Calculated properties

ωB97M-V//ωB97X-D3(BJ) run on gas-phase dissociation HNMe2 → CH2NHMe + H, parent molecule: dimethylamine (remark: not checked against measurements) finished: bond dissociation energy at 0 K = 3.87 eV
ωB97M-V//ωB97X-D3(BJ) run on the gas-phase dissociation MnOCl2⁺ (rearranged) → MnOCl + Cl⁺ (remark: not checked against measurements; spin-contaminated) finished: ΔE_diss(0 K) = 5.45 eV
rev-vdW-DF2 run on dissociation of adsorbed CH2NH into adsorbed CHNH and H on W(110) (remark: not checked against measurements) finished: reaction energy for separately adsorbed reactants and products = -0.67 eV
ωB97M-V//ωB97X-D3(BJ) run on gaseous SiEt2, name: diethylsilicon (remark: not checked against measurements) finished: first vertical ionization energy = 7.97 eV, adiabatic ionization potential = 7.54 eV, EA_v = 0.30 eV, vertical detachment energy of the anion = 0.49 eV
r2SCAN run on a-InGaZnO4 (cooling rate 3 K/ps), Zn atom (neighbours O at 1.86, 1.91 and 2.00 Å; nearest metal Ga at 2.82 Å; 1.96 Å from the defect) at an O vacancy (charge +1; the missing O was bonded to 2 In, 1 Ga and 1 Zn; nearest metals Ga at 1.5 Å, Zn at 2.0 Å, In at 2.1 Å, In at 2.6 Å and Zn at 3.3 Å) (remark: a learned potential made the glass; this form is never the stable one in HSE06) finished: local s spin magnetization inside the PAW sphere = 0.022 electrons, α minus β p-electron population in the atom's PAW sphere = 0.040 electrons, net spin of d character in the atom's projector augmented-wave sphere = 0.014 electrons
r2SCAN + defect scattering theory run on PtAl2 (Fm-3m), Cl on Al's site (remark: not checked against measurements; spin-orbit coupling would change it) finished: Δρ0/c in the dilute limit = 11.2 μΩ cm per at.%
LAK on r2SCAN geometries run on amorphous In-Ga oxide (In:Ga = 1:1), O atom (bonded to 3 In at 2.10 to 2.18 Å), defect-free, quenched sample 4 (remark: such values missed their lab check; a learned potential made the glass) finished: ¹⁷O quadrupolar coupling constant C_Q = 5.09 MHz
r2SCAN+rVV10 run on Co(0001)-supported Pt2 cluster, minimum-energy configuration found, non-reacted with the surface (remark: this method missed its lab check) finished: energy gain per atom on clustering of isolated adatoms (positive if clustering is favorable) = 0.18 eV, adatom detachment energy (one atom, final state an isolated adatom) = 0.36 eV, excess energy per atom relative to the bulk metal = 0.56 eV, binding energy per atom relative to free atoms (positive = bound) = 5.55 eV
RPBE//rev-vdW-DF2 run on N adlayer on MnP-structured RhSi(011), Si-terminated, indexed in the b < a < c axis setting, slab cell with a surface area of 1.58 nm² (remark: not checked against measurements) finished: mean formation energy per adsorbate at 0.6 per nm², against N2(g) = 1.02 eV
harmonic transition-state theory on rev-vdW-DF2 run on NH3* + O* → NH2* + OH* on Si-terminated TaSi2(10-12) (remark: this method missed its lab check on barriers; the surface itself rearranges; the barrier may be too low, as DFT didn't follow the whole path) finished: lg(kf/s⁻¹) at 200 °C, site-normalised, unit coverages = 5.3, lg(kf/s⁻¹) at 300 °C, site-normalised, unit coverages = 6.5, lg(kf/s⁻¹) at 400 °C, site-normalised, unit coverages = 7.4
HSE06 run on fluorine incorporated in place of oxygen in the amorphous Ga2O3 network, EF at the conduction band edge, referenced to half the total energies of F2 and O2 (remark: a learned potential made the glass; not checked against measurements) finished: standard deviation of the formation energy over sites, charge state +1 = 0.39 eV, standard deviation of the formation energy over sites, charge state -1 = 0.35 eV
HSE06+rVV10 on r2SCAN+rVV10 geometries run on single Mg atom on free-standing monolayer 1H-WSe2 with a V_WSe3 vacancy complex (one W and three neighbouring Se, cut from the upper face) (remark: the same calculation in r2SCAN+rVV10 missed its lab check) finished: binding energy at the global-minimum site with respect to the free atom, positive if bound = 2.66 eV, ETS (through-sheet penetration, free atom = 0) = -2.26 eV, relative energy of the deepest site (zero: adatom on pristine sheet) = -2.36 eV, transition-state energy for passing through the sheet, relative to an adatom on the pristine sheet = -1.96 eV
r2SCAN run on amorphous phase of In-Ga-Zn-O with 3:1:2 cation stoichiometry, O atom (bonded to 3 In and 1 Zn; 3.63 Å from the defect) at an O vacancy (charge +2; the missing O was bonded to 1 In and 3 Zn; nearest metals Zn at 2.2 Å, In at 2.3 Å, Zn at 2.5 Å, Zn at 2.5 Å and Zn at 3.4 Å) (remark: not checked against measurements; a learned potential made the glass; without the cell's charged background, about 0.2 eV higher per unit of positive charge; with the core hole its sign may differ) finished: initial-state oxygen 1s core-electron binding energy minus its mean value in the film without defects = 0.33 eV, initial-state ΔBE(O 1s) vs. the same atom without the defect = 0.22 eV
r2SCAN on r2SCAN+rVV10 geometries run on β-Si3N4(0001) slab terminated by 6.0 NH2 and 6.0 NH per square nanometer of surface, surface N atom (bonded to H and Si, and to Hf of the adsorbate; accepting an H bond from N, donating an H bond to N; 0.1 Å above the adsorbate-free surface's top heavy atom) beside the adsorbed product of the step N-H* + Hf(MeCp)2Me(OMe) → N-Hf(MeCp)2(OMe)* + CH4, surface coverage 0.67 nm⁻² (remark: the product may have lower forms) finished: Bader charge on N in the ground state = -1.80 e, Bader charge of N with the core hole (hole charge included) = -1.49 e
PBEsol ΔSCF on r2SCAN+rVV10 geometries run on Mo(110)-(2×1) with 0.5 ML of O in threefold hollow sites, surface Mo atom (bonded to O and 10 Mo, and to S of the adsorbate; 1.1 Å below the adsorbate-free surface's top heavy atom) beside reacted BuSH (split into C4H9S (on Mo) and H (on Mo)), surface coverage 0.89 nm⁻² (remark: its lab check passed, but had no case like this; other products may be lower) finished: Mo 3d5/2 BE (vs. EF, one-point calibration to experiment) = 228.07 eV, Mo 3d5/2 CLS relative to the substrate component = 0.17 eV
HSE06 on r2SCAN geometries run on amorphous phase of In-Ga-Zn-O with 4:2:3 cation stoichiometry, In atom (bonded to 5 O; to 6 O without the defect; 2.56 Å from the defect) at an O vacancy (charge +2; the missing O was bonded to 2 In, 1 Ga and 1 Zn; nearest metals Zn at 1.8 Å, Ga at 2.5 Å, In at 2.6 Å, In at 2.7 Å and Zn at 3.5 Å) (remark: such values missed their lab check, which had only other elements; a learned potential made the glass; the structure isn't a minimum in HSE06) finished: QCC C_Q for In-115 = -221 MHz
B2GP-PLYP-D3(BJ)//ωB97X-D3(BJ) run on the gas-phase dissociative electron attachment e⁻ + InH(NH2) → In(NH2) + H⁻ (remark: not checked against measurements) finished: thermodynamic energy threshold E_thr at 0 K = 0.41 eV
r2SCAN+rVV10 run on Si(001)-(2×1):H surface, band of the wag of BH2 bonded to two Si (mixed with the antisymmetric Si-B stretch of BH2 bonded to two Si; bend of SiH bonded to B and two Si; one mode per cell) at the reacting site after the step BH3(g) + H* → BH2* + H2(g) (at a surface Si atom), 2.4 nm² per periodic cell (remark: the product may have lower forms) finished: harmonic vibrational frequency = 771 cm⁻¹, harmonic frequency of the deuterated isotopologue (D replacing H) = 676 cm⁻¹
LAK on r2SCAN geometries run on amorphous phase of In-Ga-Zn-O with 3:2:1 cation stoichiometry, Zn atom (bonded to 5 O; 2.26 Å from the defect) at interstitial H (charge -1; as a hydroxyl; nearest metals Zn at 2.3 Å, In at 2.5 Å, Ga at 2.6 Å, In at 2.8 Å and In at 3.4 Å) (remark: such values missed their lab check; a learned potential made the glass; it may ionize in a larger cell; metals trap two of the electrons, and in HSE06 such forms are almost never as stable as charge +1) finished: ⁶⁷Zn C_Q = -15.8 MHz
r2SCAN+rVV10//rev-vdW-DF2 run on reaction Co(iPr-amd)2* → Co(iPr-amd)* + iPr-amd* on Al/Co-terminated CoAl(110), iPr-amd: N,N'-diisopropylacetamidinate (remark: this method puts whole depositions too far uphill; the energy of spin polarization is rev-vdW-DF2's; the program warned about an electronic state; may be off by tenths of an eV, from the treatment of spin; may be bound too weakly, as this method favours another spin; the slab's lower magnetic state isn't used) finished: reaction energy for separately adsorbed reactants and products = -1.50 eV
PBE0-D3(BJ)//ωB97X-D3(BJ) run on gas-phase dissociative electron attachment e⁻ + SnH3(OMe) → SnH2(OMe) + H⁻ (remark: not checked against measurements) finished: thermodynamic energy threshold E_thr at 0 K = 2.42 eV
RPBE on rescaled rev-vdW-DF2 geometries run on Co/Si-terminated CoSi(100) with one Co atom 0.1 Å below the surface replaced by Ge (remark: the same calculation in rev-vdW-DF2 missed its lab check on pure metals; the clean slab may be magnetic) finished: E_sub (Ge from Ge(s), Co to FM Co(s)) = 0.46 eV
r2SCAN-D4//ωB97M-V run on gas-phase reaction ZnBr2 + H2O → ZnBr(OH) + HBr (remark: not checked against measurements; the saddle lies below the separated products; the barrier from the reactants' complex may be much higher) finished: single-step enthalpy of the transition state relative to separated reactants at 298 K = 60.3 kJ mol⁻¹
r2SCAN-D4//ωB97X-D3(BJ) run on gas-phase dissociation NiCl2(NCMe) → NiCl2 + MeCN, NCMe: acetonitrile (remark: not checked against measurements) finished: bond dissociation energy at 0 K = 0.94 eV
transition-state theory on optB88-vdW//r2SCAN+rVV10 run on OH-terminated a-Al2O3 (7.2 groups/nm²) following O–H* + Mo[NC(CH3)3]2[N(CH3)2]2(g) → O–Mo[NC(CH3)3]2[N(CH3)2]* + HN(CH3)2(g), reaction Mo(NtBu)2(NMe2)* + H2 → MoH(NtBu)(NHtBu)(NMe2)*, surface cell area 2.22 nm², p = 10 Pa (remark: not checked against measurements; one patch of a glass that a learned potential made; the precursor's own reaction is doubtful; the product can fall back, so it assumes a further step that takes 1 s; the slab has a lower form; with estimated vibrations) finished: base-10 logarithm of the per-site net rate in s⁻¹ at 150 °C, assuming no competing reactions = -16.4, base-10 logarithm of the per-site net rate in s⁻¹ at 250 °C, assuming no competing reactions = -12.9, base-10 logarithm of the per-site net rate in s⁻¹ at 350 °C, assuming no competing reactions = -11.8, base-10 logarithm of the per-site net rate in s⁻¹ at 450 °C, assuming no competing reactions = -11.8
HSE06 on r2SCAN geometries run on amorphous phase of In-Ga-Zn-O with 5:1:3 cation stoichiometry, O atom (bonded to 1 In, 1 Ga and 2 Zn at 1.86 to 2.43 Å), no defects, quench #1 (remark: such values missed their lab check; a learned potential made the glass) finished: ¹⁷O quadrupolar coupling constant C_Q = -2.97 MHz
PBEsol run on La2InSi2 (Pbam), r2SCAN structure, axes c < a < b finished: average Fermi velocity = 4.09 ×10⁵ m/s
PBE0-D3(BJ)//ωB97X-D3(BJ) run on the gas-phase dissociative electron attachment e⁻ + GeHBr2 → GeHBr⁻ + Br (remark: not checked against measurements) finished: thermodynamic energy threshold E_thr at 0 K = 0.72 eV
r2SCAN with HSE06 band edges run on YAl3N4 (Cm), titanium-on-aluminum substitution, chemically ordered alloy, 2a site, 4 N neighbors, mean bond length 1.95 Å, elemental reservoirs (remark: not checked against measurements) finished: formation energy with the Fermi level at midgap = -0.89 eV, defect charge state q (EF at midgap) = 1 e
HSE06 on r2SCAN geometries run on 3C-SiC (F-43m) with Te on 3.7% of the Si sites (1.8×10²¹ cm⁻³), periodic array of neutral dopants, at the undoped r2SCAN lattice, site symmetry -43m, no spin-orbit coupling (remark: not checked against measurements; another form is close in energy, and other methods may prefer it) finished: penetration of the Fermi level into the rigid conduction band of the undoped host filled with as many electrons = 1.082 eV, rigid-band density of states at the Fermi level of the undoped host at the same electron concentration = 5.9e+21 per eV per cm³
detailed balance with unit sticking on r2SCAN+rVV10//rev-vdW-DF2 run on HCN adsorbed on the Ru(10-15) surface (remark: the same calculation in rev-vdW-DF2 missed its lab check on binding energies) finished: log10 of the rate constant for desorption in s⁻¹ at 200 °C = -13.8, log10 of the rate constant for desorption in s⁻¹ at 300 °C = -8.4, log10 of the rate constant for desorption in s⁻¹ at 400 °C = -4.7
B2GP-PLYP-D3(BJ)//ωB97X-D3(BJ) run on gas-phase dissociative ionization e⁻ + ZnEt(NiPr2) → ZnEt⁺ + NiPr2 + 2 e⁻ (remark: not checked against measurements) finished: thermodynamic energy threshold E_thr at 0 K = 10.02 eV